Simulation summary

compound & space group & case & functional & remark & lowest principal component of the activation elastic dipole tensor, transition state minus the orientation average of the ground state (positive if the crystal expands) [eV] & middle eigenvalue of ΔP = P_saddle − ⟨P_ground state⟩, with ⟨ ⟩ the average over orientations (positive for lattice expansion) [eV] & largest principal value of the saddle-point elastic dipole tensor relative to the orientationally averaged ground-state dipole tensor (positive for lattice expansion) [eV] \\
\hline
4H-SiC & - & As interstitial migration, path: the lowest for long-range travel within one plane, charge +3 & PBEsol & not checked against measurements & -20.4 & -15.1 & -6.5 \\
bixbyite In2O3 & No. 206 & Na interstitial migration, path: the lowest for long-range travel, charge +1 & r²SCAN & a rival form or path lies close; not checked against measurements & -1.9 & 8.0 & 11.6 \\
Rh & - & H interstitial migration, path: the lowest for long-range travel & RPBE & the same calculation in PBEsol missed its lab check & -0.7 & 3.5 & 3.5 \\
fluorite-type CoSi2 & Fm-3m & O migration by the interstitial mechanism, path: the lowest for long-range travel & PBEsol & not checked against measurements & -4.1 & -2.1 & 5.7 \\
polar orthorhombic HfO2 & No. 29 & Al interstitial migration, path: the lowest for long-range travel along one line, charge +1 & r²SCAN & not checked against measurements & -5.9 & 2.5 & 11.6 \\
InP & - & Ge–vacancy pair moving on the In sublattice, path: the lowest for long-range travel, charge -2 & r²SCAN & this method missed its lab check & -3.6 & -1.7 & 5.5 \\
CuAu-I ordered InGaAs2 & - & Zr interstitial migration, an ordered alloy, path: the lowest for long-range travel within one plane, charge +2 & PBEsol & not checked against measurements & -7.4 & -4.9 & -0.9 \\
Ir & - & Cr–vacancy pair moving on the Ir sublattice, path: the lowest for long-range travel & r²SCAN & a rival form or path lies close; the same calculation in PBEsol missed its lab check & -1.6 & 5.0 & 16.7 \\
cubic Y2O3 & - & Mg interstitial migration, path: the lowest for long-range travel, charge +2 & PBEsol & a rival form or path lies close; not checked against measurements & -7.4 & 2.4 & 4.7 \\
Mo & Im-3m & W migration by the vacancy mechanism, path: the lowest for long-range travel, on Mo's site, paired with a vacancy of Mo & r²SCAN & a rival form or path lies close; the same calculation in PBEsol missed its lab check & -4.2 & 2.4 & 2.4 \\
cubic BAs & No. 216 & H interstitial migration, path: the lowest for long-range travel, charge -1 & HSE06 & not checked against measurements & -12.5 & -1.8 & 15.8 \\
TiN & - & F interstitial migration, path: the lowest for long-range travel & r²SCAN & not checked against measurements & -17.8 & 9.6 & 21.0 \\
A-type La2O3 & - & In–vacancy pair moving on the La sublattice, path: the lowest for long-range travel within one plane, charge -3 & r²SCAN & a rival form or path lies close; not checked against measurements & -8.3 & -2.7 & 7.7 \\
θ-TaN & - & B interstitial migration, path: the lowest for long-range travel within one plane & PBEsol & a rival form or path lies close; not checked against measurements & -20.6 & -3.1 & 7.7 \\
rutile SnO2 & - & Cu interstitial migration, path: the lowest for long-range travel along one line, charge +2 & HSE06 & the supercell may bias an open shell's anisotropy; not checked against measurements & 0.6 & 1.3 & 1.3 \\
Ge & - & Zn interstitial migration, path: the lowest for long-range travel, charge +2 & HSE06 & the same calculation in r2SCAN missed its lab check & 0.8 & 2.3 & 2.3 \\